Simulation summary

Calculations on Li2Zn2AsP [#8] (+2.4% [100] uniaxial strain, lateral dimensions fixed) with PBEsol (remark: doubtful) yield a mean electronic relative permittivity of 12.82 and a long-wavelength refractive index (mean over directions) of 3.580.
With PBEsol, we obtain for FrLiHgS2 [#119] (applied [110]–[001] shear of +2.25%) (remark: doubtful) a mean electronic relative permittivity of 5.967 and a long-wavelength refractive index (mean over directions) of 2.443.
Calculations on magnesium tantalate [#12] with r2SCAN (remark: doubtful: the cells may differ in a second way, such as a distortion that only some of them made, so their differences needn't come from the stated change) yield a mean electronic relative permittivity of 3.855.
With PBEsol, we obtain for SrGeV2O8 [P-3] a mean electronic relative permittivity of 3.914, a long-wavelength refractive index (mean over directions) of 1.978, a birefringence (extraordinary less ordinary index) of -0.082 and a lowest optical phonon at the zone centre (negative if imaginary) of 52.47 cm⁻¹.
Calculations on KAgCdSeS [#2] with r2SCAN+D4 yield a mean electronic relative permittivity of 4.689 and a long-wavelength refractive index (mean over directions) of 2.166.
With PBEsol, we obtain for RbAuTeSe2 [#15] (remark: doubtful) a mean electronic relative permittivity of 10.79 and a long-wavelength refractive index (mean over directions) of 3.285.
Calculations on MgIn2SeS3 [#1] with r2SCAN+D3(BJ) yield a mean electronic relative permittivity of 5.093 and a long-wavelength refractive index (mean over directions) of 2.257.
Calculations on Li2InGaTe4 [I-4] with PBEsol yield a mean electronic relative permittivity of 7.460 and a long-wavelength refractive index (mean over directions) of 2.731.